Calculated properties

HSE run on zircon (ZrSiO4), P_Si–N_O center, charge +1, spin 1/2, about Cs symmetry, nucleus: Zr with 7 O at 2.12 to 2.42 Å and 1 N at 2.33 Å, 2.33 Å from the atom with the most spin (remark: the isotropic part lacks core polarization) finished: ⁹¹Zr dipolar hyperfine term T (A∥ = a_iso + 2T) = 0.45 MHz
rev-vdW-DF2//r2SCAN+rVV10 run on CF2/F-covered GaN(0001), 3 F per 4 top Ga, non-dissociative adsorption, θ = 0.95 nm⁻² (remark: not checked against measurements; the slab has an unscreened polarization field; a bond of the surface opens) finished: binding energy to the surface (negative if bound) = -1.65 eV
r²SCAN run on β-Ga2O3 (C2/m), Cl on O's site next to S on O's site, charge +1, on the O site with 3 Ga at 1.84 to 1.94 Å finished: mean Bader charge on 2 O atoms at 3.9 Å from the defect centre = -1.29 e, Bader partial charge q on one oxygen atom lying 4.0 Å from the defect center = -1.30 e, Bader partial charge q on one oxygen atom lying 4.1 Å from the defect center = -1.28 e
LAK on r2SCAN geometries run on a-InGaZnO (In:Ga:Zn = 2:3:1), O atom (bonded to 2 In and 1 Ga at 1.84 to 2.10 Å), defect-free, melt-quenched sample 6 (remark: such values missed their lab check; a learned potential made the glass) finished: ¹⁷O quadrupole coupling C_Q (eQV_zz/h) = 4.66 MHz
r2SCAN+rVV10 run on amorphous-phase In2O3, reaction In-O + NH3 → In-NH2 + H-O of one molecule with one In-O bond, one typical site with d(In–O) = 2.24 Å, CN(attacked In) = 6 O, CN(leaving O) = 4 In, ∠In–O–In = 99°, 100° and 103° to this bond (remark: this method missed its lab check on reaction energies; a learned potential made the glass; other bonds change too; the search is unsure in glasses with a metal; the attacked bond doesn't fully break; includes a lasting rearrangement of the glass) finished: net reaction energy E_rxn (reference: molecule in vacuum and empty glass matrix, negative values favorable) = 1.68 eV
GGA-PBEsol run on tetragonal (P42/nmc) Hf0.5Zr0.5O2 with Ba on 6.25% of the cation sites and Nb on 12.5% of the cation sites, stress-free, one quasi-random Hf13Zr13Nb4Ba2O64 cell (remark: not checked against measurements; the tetragonal cell is distorted, and is tetragonal only on average) finished: theoretical bandgap (counting any defect levels) = 2.95 eV
optB88-vdW//rev-vdW-DF2 run on monatomic hydrogen adsorbed on the (111) facet of NiSi terminated by both Ni and Si after uptake of 6.0 iodine adatoms per square nanometer, slab area 1.16 × 10⁻¹⁴ cm² per cell (remark: the same calculation in rev-vdW-DF2 missed its lab check on clean surfaces) finished: ΔE_f (vs. H2(g)) = -0.25 eV, change in E_ads with respect to the pristine surface (positive = less strongly bound) = 0.36 eV
optB86b-vdW on r2SCAN geometries run on TiB2 (P6/mmm), Cd diffusion via vacancies, at a Ti lattice site with a paired Ti vacancy, rich limits bounded by the pure elements or by spontaneously forming vacancies, no competing compounds included (remark: the same calculation in r2SCAN missed its lab check; may not be converged with the cell's size; diffusion in real samples may be far faster) finished: activation energy of diffusion with equilibrium vacancies, Ti-rich = 10.55 eV, activation energy of diffusion with equilibrium vacancies, B-rich = 7.26 eV
r²SCAN run on a-InGaZnO (In:Ga:Zn = 1:4:1), O atom (bonded to 1 In and 2 Ga; 3.83 Å from the defect) at interstitial H (charge -1; as H on metal; nearest metals Ga at 1.6 Å, Ga at 2.1 Å, In at 3.1 Å, Ga at 3.3 Å and Ga at 3.4 Å) (remark: not checked against measurements; a learned potential made the glass; usually not the lowest form at this charge; includes a lasting rearrangement of the glass; without the cell's charged background, about 0.2 eV higher per unit of positive charge; with the core hole its sign may differ) finished: O 1s XPS binding energy shift (initial-state approximation) referenced to the mean of all O sites in the defect-free film = 0.18 eV, initial-state oxygen 1s core-electron binding energy minus that of the same atom without the defect = 0.06 eV
CCSD(T)//ωB97X-D3(BJ) run on the gas-phase dissociation GeMe3(SMe) → GeMe2(SMe) + CH3 (remark: not checked against measurements) finished: bond cleavage energy at 0 K = 3.37 eV
PBEsol on HSE06 geometries run on coherently strained Al0.25Ga0.75N on GaN(0001), N vacancy (charge +3; 6.2 Å into the GaN from the interface at the N face (000-1) of GaN; nearest its centre are Ga at 2.4 Å, Ga at 2.4 Å and Ga at 2.4 Å) in a stack (remark: atoms' shifts narrowly missed their lab check; one small model of the interface; the alloy is an ordered stand-in) finished: initial-state contribution to the defect-induced Ga 2p binding-energy shift ΔE_B, averaged over 3 atoms at a distance of 2.4 Å from the defect center = 1.95 eV, defect-induced initial-state Ga 2p CLS of a single atom at 2.5 Å from the centre of the defect = 1.76 eV, change in N 1s binding energy on introducing the defect (initial-state model, 3-atom average for the lower-valued of 2 kinds of site 3.2 Å from the defect centre) = 1.18 eV, mean initial-state N 1s core-level shift (CLS) in binding energy due to the defect for 9 atoms at 3.2 Å from its centre (higher in value of 2 inequivalent sets there) = 1.28 eV, defect-induced initial-state Ga 2p CLS of a single atom at 3.2 Å from the centre of the defect = 1.20 eV
HSE run on nitrogen-vacancy–hydrogen complex near the interface of Si3N4-capped polar GaN, 1.4 Å inside the a-Si3N4 layer, measured from interface 2 with the N-face (000-1) of GaN (remark: one site in one model; not checked against measurements) finished: E_b (>0 bound) vs. interstitial H at 1.8 Å in a-Si3N4, E_F = E_CBM(GaN) = 0.03 eV
LAK on r2SCAN geometries run on a-InGaZnO (In:Ga:Zn = 10:1:1), O atom (bonded to 3 In at 2.09 to 2.21 Å) (the higher in coupling of 2 such), defect-free, melt-quenched sample 5 (remark: such values missed their lab check; a learned potential made the glass) finished: ¹⁷O quadrupole coupling C_Q (eQV_zz/h) = 4.43 MHz
harmonic transition-state theory on r2SCAN+rVV10//rev-vdW-DF2 run on reaction Al(EtCp)Cl* → AlCl* + (EtCp)* on Al-terminated Ni2Al3(10-11) (remark: the same calculation in rev-vdW-DF2 missed its lab check on barriers; DFT didn't follow the whole path) finished: log10(k_1/s⁻¹), forward step, T = 200 °C = 6.8, log10(k_1/s⁻¹), forward step, T = 300 °C = 8.0, log10(k_1/s⁻¹), forward step, T = 400 °C = 8.9, log₁₀(k_−1/s⁻¹), reverse step, per site with θ = 1 for each reacting adsorbate, T = 300 °C = 2.2
HSE run on 4H-SiC, Mg_Si–B_Si center, 4H polytype, charge -2, spin 1/2, on the quasi-cubic site of Si and the quasi-cubic site of Si, about C1 symmetry, nucleus: C with 1 B at 1.78 Å and 3 Si at 1.88 to 1.90 Å, 2.63 Å from the atom with the most spin finished: A(¹³C) principal value (smallest in magnitude) = 45.2 MHz, intermediate-magnitude principal value of the ¹³C hyperfine tensor = 45.3 MHz, principal ¹³C hyperfine coupling constant of largest magnitude = 70.0 MHz, core-polarization correction to the ¹³C Fermi-contact hyperfine coupling = -8.25 MHz
r2SCAN ΔSCF on r2SCAN+rVV10 geometries run on (110)-oriented GaAs whose outermost Ga atoms each carry one OH and whose outermost As atoms each carry one H, surface O atom (bonded to Ga, and to In of the adsorbate; level with the adsorbate-free surface's top heavy atom) beside the adsorbed product of the step O-H* + InMe3 → O-InMe2* + CH4, at a coverage of 0.74/nm² (remark: its lab check passed, but had no case like this; the surface is metastable, as it has a lower form; the product may have lower forms) finished: E_B(O 1s) (adsorbate-free surface E_vac = 0, calibrated to one experimental line) = 533.53 eV